First-principles data

| formula | space group | case | theory | formation energy ΔE_f with the Fermi level at the center of the bandgap [eV] |
|---|---|---|---|---|
| Ba₃V₂O₁₈P₄ | P-1, no. 2 | N(O), Wyckoff 2i, x = 0.05, y = 0.48, z = 0.13, at equilibrium with the decomposition phases | r2SCAN with HSE06 band edges | 4.21 |